According to GW (G₀W₀@r2SCAN), Na₆Pt₃H₁₀ in No. 69 (start: r²SCAN) has a calculated band gap of 1.71 eV. According to r2SCAN+rVV10, Dy3Si2O6Cl5 in C2/m has a formation energy per atom of -3.15 eV/atom. According to DFT (r2SCAN), ZnSO₄ in No. 216 has a density ρ of 2.27 g/cm3, an E_hull (compound itself excluded from the hull) of 97 meV atom⁻¹ and an energy of cohesion of 4.10 eV/atom. Experiment gives ZnSO4 (Pnma) a cohesive energy of 2389 kJ/mol (enthalpy of atomisation at 298.15 K). Experiment gives ZnSO4 (orthorhombic, Pnma) a density of 3.8 g/cm³ (298 K). According to DFT (r2SCAN), TaW in No. 227 has a formation energy per atom of -0.07 eV/atom.